Computed values

We ran TASK on a complex of one nitrogen vacancy and 2 hydrogen atoms near the interface of Si3N4 on the polar surfaces of Al0.25Ga0.75N (a-Si3N4, 1.2 Å from interface 1 on metal-polar Al0.25Ga0.75N(0001)) (remark: one site in one model; one charge is only metastable; the same calculation in HSE06 missed its lab check) and found that its +1/0 CTL relative to the Al0.25Ga0.75N VBM is 3.73 eV.
We ran DFT-r2SCAN on an O atom (bonded to 3 In and 1 Zn at 2.08 to 2.17 Å) in amorphous In-Zn mixed oxide with a molar In-to-Zn ratio of 5:1 (melt-quench model no. 4, without defects) (remark: such values missed their lab check; a learned potential made the glass) and found that its ¹⁷O quadrupole coupling constant (C_Q) is 2.77 MHz and its asymmetry parameter η of the electric field gradient tensor is 0.72.
When a freestanding anatase (I41/amd) TiO2 (100) slab with 8 cation layers (2×1 surface cell of 72 Å², each face with 2 units of 3 O exchanged for 2 N) is calculated with r2SCAN+rVV10 (remark: not checked against measurements), the mean interplanar spacing of cation planes 1 and 2 over both film surfaces, indexed from each surface inwards is 1.876 Å, the mean interplanar spacing of cation planes 2 and 3 over both film surfaces, indexed from each surface inwards is 1.812 Å, the mean interplanar spacing of cation planes 3 and 4 over both film surfaces, indexed from each surface inwards is 1.972 Å and the mean interplanar spacing of cation planes 4 and 5 over both film surfaces, indexed from each surface inwards is 1.832 Å.
We ran PBEsol (partly with r2SCAN force constants) + T-matrix and Boltzmann transport on Sn replacing Sb (SnSb) in GaSb (net charge -1 per defect, number density 1 x 10^20/cm^3, scattering by free charge carriers excluded) (remark: the same calculation in r2SCAN missed its lab check on dopants that give free carriers; the defect's scattering is probably a little low; the host's gap nearly or wholly closes in this functional) and found that its mean defect-induced phonon scattering rate at 0.5 THz is 0.0099 ns⁻¹, its mean defect-induced phonon scattering rate at 1 THz is 0.37 ns⁻¹, its mean defect-induced phonon scattering rate at 1.5 THz is 18 ns⁻¹, its mean defect-induced phonon scattering rate at 2 THz is 10 ns⁻¹ and its mean defect-induced phonon scattering rate at 3 THz is 0.34 ns⁻¹.
When diffusion of interstitial Ag in trigonal V2N (P-31m, #162) is calculated with DFT-r2SCAN (remark: not checked against measurements), the barrier to migration parallel to the (001) plane is 1.71 eV, the barrier to long-range 3D migration is 3.13 eV and the dissolution energy of Ag at the rate-limiting saddle point (reference: bulk silver) is 8.62 eV.
When an O atom (neighbours Zn at 2.01 Å (which has 4 O), Zn at 2.04 Å (4 O), In at 2.13 Å (5 O), In at 2.15 Å (5 O); 3.94 Å from the defect) at an O vacancy holding one H (charge +1; as H on metal; the missing O was bonded to 3 In; nearest metals In at 1.9 Å, In at 2.3 Å, In at 2.6 Å, Zn at 3.3 Å and Zn at 3.3 Å) in amorphous In-Zn mixed oxide with a molar In-to-Zn ratio of 1:1 is calculated with HSE06 ΔSCF on r2SCAN geometries (remark: not checked against measurements; a learned potential made the glass; includes a lasting rearrangement of the glass; without the cell's charged background, about 0.2 eV higher per unit of positive charge), the O 1s chemical shift in binding energy, referenced to the average of all O sites in the defect-free film is -0.21 eV.
We ran r2SCAN+rVV10 on the band of the S-H stretch of weakly hydrogen-bonded SH bonded to Ge (the higher in wavenumber of 2 such; one mode per cell) at the reacting site after the step S-H* + Hf(NMe2)4 → S-Hf(NMe2)3* + HNMe2 on dimerized Ge(100)-(2×1) slab with one Ge–SH and one Ge–H bond per dimer (all Ge–SH on the same side of the row) (cell covering 1.3 square nanometres) (remark: the product may have lower forms) and found that its average bond length for the stretching mode is 1.348 Å, its longitudinal Cartesian force constant between the bonded atoms is 24.3 eV/Å² and its hydrogen-bonding distance r(H···S) is 2.78 Å.
We ran LAK on r2SCAN geometries on InSb (F-43m) with Mg on 3.12% of the In sites (4.5×10²⁰ cm⁻³) (periodic array of neutral dopants, at the undoped r2SCAN+rVV10 lattice, no spin-orbit coupling) (remark: not checked against measurements) and found that its band velocity at the Fermi surface normalized to the undoped band's (corrected for the dopant array's band folding) is 0.97, its retained spectral weight (unfolded band, Fermi surface) is 99 %, its Mg band character at EF is 0.3 % and its contribution of the replaced host atom to the band at the Fermi surface before doping is 0.7 %.
We ran HSE06 ΔSCF on r2SCAN geometries on amorphous In-Ga oxide (In:Ga = 1:2) (defect-free) (remark: such values missed their lab check; a learned potential made the glass) and found that its shift of the mean binding-energy separation EB(O 1s) − EB(Ga 2p) from its crystalline β-Ga2O3 value, mean of 8 quenched samples is -0.23 eV, its change in the mean binding-energy difference O 1s minus Ga 2p relative to crystalline β-Ga2O3, lowest of 8 quenched samples is -0.31 eV, its Δ(mean ΔBE O 1s − Ga 2p) vs crystalline β-Ga2O3, highest among 8 quenched samples is -0.11 eV, its between-sample variability (1 s.d.) of the shift in the mean O 1s binding energy referenced to Ga 2p, for 8 quenched samples is 0.08 eV, its Δ(mean ΔBE O 1s − In 3d) vs crystalline In2O3, mean of 8 quenched samples is 0.19 eV and its change in mean BE difference (O 1s minus In 3d) relative to crystalline In2O3, lower extreme of 8 quenched samples is 0.06 eV.
We ran DFT-r2SCAN on hexagonal TiB2 (P6/mmm, #191) (AlB2-type phase, under pure shear stress on (0001) along [2-1-10]) and found that its d(Ti–B) of the most stretched bond at shear strain γ = 0% is 2.376 Å, its d(Ti–B) of the most stretched bond at shear strain γ = 1.4% is 2.391 Å, its d(Ti–B) of the most stretched bond at shear strain γ = 3.5% is 2.414 Å, its d(Ti–B) of the most stretched bond at shear strain γ = 7% is 2.457 Å, its d(Ti–B) of the most stretched bond at shear strain γ = 10.5% is 2.503 Å and its d(Ti–B) of the most stretched bond at shear strain γ = 14% is 2.553 Å.
We ran HSE06 on r2SCAN geometries on an O atom (bonded to 3 Ga; 2.77 Å from the defect) at interstitial H (charge +1; as a hydroxyl; nearest metals Ga at 2.4 Å, Ga at 2.5 Å, Ga at 2.7 Å, Ga at 3.0 Å and Ga at 3.5 Å) in Ga2O3 (amorphous) (remark: such values missed their lab check; a learned potential made the glass; includes a lasting rearrangement of the glass) and found that its ¹⁷O quadrupole coupling constant (C_Q) is 4.80 MHz.
We ran r2SCAN+rVV10 on the reaction Zn-O + NH3 → Zn-NH2 + H-O of one molecule with one Zn-O bond in amorphous phase of InGaZnO4 (at one 2.01 Å bond picked as typical, with the attacked Zn bonded to 4 O, and the leaving O to 2 Zn and 2 In at angles of 107°, 118° and 127° to the bond, with the molecule beside it, before it reacts) (remark: a learned potential made the glass; other bonds change too) and found that its partial charge of the attacked zinc from Bader analysis is 1.27 e, its q_Bader(leaving O) is -1.27 e, its atoms-in-molecules (AIM) net charge of the molecule's nitrogen is -1.38 e and its Bader charge q(H) of the transferred atom is 0.56 e.
When the hexagonal MoP(11-20) surface (P-6m2, #187) (WC-type structure, 16.2 Å slab relaxed in a 1×1 surface cell, cleaved between planes 1.62 Å apart, mixed Mo/P termination on both faces, for the Mo atom 0.37 Å below the topmost atom) is calculated with DFT-r2SCAN (remark: r2SCAN probably overstates the clean faces' magnetism; may depend on the slab's thickness), the z − z_bulk (z along the outward surface normal) is -0.23 Å, the lateral displacement relative to the bulk-terminated position is 0.17 Å, the partial charge from Bader analysis is 0.72 e, the shortest Mo-P interatomic distance is 2.397 Å and the site-resolved magnetic moment is 1.15 μ_B.
When the band of the O-H stretch of weakly hydrogen-bonded OH bonded to two Al (2 modes per cell) at the reacting site before the step O-H* + (O)2MoF4* → (O)3MoF3* + HF (earlier: MoF6 binds at O-H and loses F as HF, then the grafted group loses F as HF to another O-H) on α-Al2O3(0001) (hydroxylated, bridging OH: 15.3 nm⁻²) (cell covering 1.4 square nanometres) is calculated with r2SCAN+rVV10 (remark: such values missed their lab check in r2SCAN+rVV10), the intensity-weighted mean harmonic frequency is 3797 cm⁻¹ and the harmonic frequency with H replaced by D is 2764 cm⁻¹.
We ran r2SCAN on HSE06 geometries on Fe replacing Y (FeY) in C-type Y2O3 (0 charge state, spin-5/2, at the Y site with 6 O neighbors at an average distance of 2.28 Å, near-S6 symmetry) and found that its net spin magnetization summed over all Fe sites is 4.21 electrons, its net spin magnetization summed over all O sites is 0.75 electrons and its net spin magnetization summed over all Y sites is 0.04 electrons.
When layered hexagonal (held flat) Al0.67Sc0.33N with Hf on 2.08% of the cation sites and C on 2.08% of the anion sites (stress-free, one quasi-random Al31Sc16HfCN47 cell) is calculated with r2SCAN+rVV10, the crystal volume per cation-sublattice site is 22.06 Å³ and the axial ratio is 1.251.